Simulation summary

VCrBa2SO5 in I4mm was studied in LAK (remark: not the ground state), where its net spin moment equals 0.30 Bohr magnetons per atom.
Within DFT-PBEsol, Sc3Mn2Zn in P4/mmm is found to have a net spin moment of 0.57 Bohr magnetons per atom.